Simulation summary

DFT-PBE predicts that TaWMo2 (P2/m) (+2% biaxial strain in the (001) plane) has a volume of 16.8 Å³/atom.
DFT-PBE predicts that PbHfSr2O6 (P4/mmm) has a density of 7.331 g/cm³, a mean distance to the nearest neighbour of 2.254 Å, a lattice constant a of 4.210 Å, a lattice constant c of 8.397 Å and a mean distance from the Pb site to its 6 nearest neighbours of 2.123 Å.
DFT-PBEsol predicts that Ti2Si3C5 (R3m) has a formation energy of -0.16 eV/atom.
DFT-PBEsol gives NbP (I41md) (uniaxially strained by +1.5% along [001]) a volume of 15.8 Å³/atom.
DFT-PBEsol predicts that PtTaSe4 (P2/m) has a density of states within about 0.2 eV of the Fermi level of 0.570 states/eV per atom.
DFT-r2SCAN predicts that GeSi2 (Imma) (at 6 GPa) has a hole mass (harmonic mean over directions) of 0.199 m_e.
revPBE predicts that Al3NiPt (P3m1) has a formation energy of -0.75 eV/atom.
PBE+U predicts that CrMn2SbO6 (P21/c) has a magnetic moment of 0.00 μB/atom.
DFT-PBEsol gives Ni3Co3Fe2 (Pmmm) ((001) in-plane biaxial strain of +1.5%) a lattice constant a of 3.527 Å, a lattice constant b of 3.563 Å, a lattice constant c of 6.791 Å, a density of 9.040 g/cm³, a mean distance to the nearest neighbour of 2.443 Å and a shortest distance from Fe to its first shell of neighbours of 2.441 Å.
MACE-MPA-0 (machine-learned potential) gives W2V2CN3 (Pmm2) a formation energy of -0.43 eV/atom.
DFT-PBE predicts that TiHfO4 (Pc) (+1% biaxial strain in (001), no Poisson relaxation) has an electron effective mass of 2.27 m_e.
DFT-PBE gives NiRu2Pt (P-6m2) a resistivity times mean free path, ρλ (in the basal plane) of 6.362 10⁻¹⁶ Ω m² and a resistivity times mean free path, ρλ (along c) of 7.753 10⁻¹⁶ Ω m².
DFT-PBE predicts that Al2GaInN4 (Cm) (uniaxially strained by +1.5% along [001]) has a volume of 12.3 Å³/atom.
DFT-PBE gives V2RuCoSi2 (Pmn21) (+1.2% shear strain between [010] and [001]) a mean distance to the nearest neighbour of 2.381 Å, a shortest distance from V to its first shell of neighbours of 2.531 Å and a longest distance from V to its first shell of neighbours of 2.891 Å.
TPSS predicts that In5CuNi4 (P4/m) has a volume of 15.4 Å³/atom.
DFT-PBE predicts that a sheet of GeS (+0.75% uniaxial strain along a shortest lattice vector) has an ionization potential of 5.10 eV.